Compound; Case; Functional; Remark; Result
W on In's site with added H near the interface of amorphous Al2O3 on bixbyite In2O3(001); 0.9 Å into the bixbyite In2O3 from interface 1; HSE; "one site in one model; this method missed its lab check"; A_iso(183W) of the atom with the highest spin population, q = 0 -137.9 MHz
amorphous indium gallium zinc oxide with an atomic ratio of In:Ga:Zn = 2:2:1; "O atom (bonded to 1 In, 1 Ga and 2 Zn; 3.67 Å from the defect) at interstitial H (charge -1; as H on metal; nearest metals Zn at 1.9 Å, In at 1.9 Å, In at 2.1 Å, In at 3.2 Å and In at 3.3 Å)"; LAK on r2SCAN geometries; "such values missed their lab check; a learned potential made the glass; usually not the lowest form at this charge"; ¹⁷O quadrupolar coupling constant C_Q -3.40 MHz